DFT results

r2SCAN predicts that N2 V1 W1 [Imm2] (-3% uniaxial strain along [100]) has an electronic DOS in a window of about ±0.2 eV centered on the Fermi energy of 0.488 states/eV per atom, a mean Fermi speed of 4.263 10⁵ m/s, a strain energy of 18.23 meV per atom and a tension-positive uniaxial stress of -21.00 GPa.

PET-OMat-S (machine-learned potential) predicts that As3 Ga1 In2 [I-4m2] (-0.8% biaxial strain in the (001) plane) has a lowest optical phonon frequency at Γ (imaginary shown as negative) of 49.48 cm^-1.

r2SCAN predicts that Nb1 W1 [Pm-3m] has an electronic DOS in a window of about ±0.2 eV centered on the Fermi energy of 0.603 states/eV per atom, a mean Fermi speed of 7.951 10⁵ m/s, a Hill shear modulus of 75.64 GPa, a VRH-averaged elastic modulus E of 205.7 GPa and an energy difference ΔE with respect to the Cmmm phase of 4.05 meV per atom.

HSE06@PBE gives Al1 Ga1 In2 O6 [P-6m2] a calculated minimum direct band gap of 3.809 eV.